r²SCAN on HSE06 geometries predicts that an oxygen self-interstitial (O_i) in baddeleyite (zirconia) (charge -1, spin 1/2, about C1 symmetry, nucleus: Zr with 8 O at 2.06 to 2.37 Å, 2.36 Å from the atom with the most spin) (remark: this charge is never the stable one) has a ⁹¹Zr nuclear quadrupole coupling constant (NQCC) of -32.8 MHz and a spin-up minus spin-down electron count in the atom's Voronoi cell of -0.005 electrons.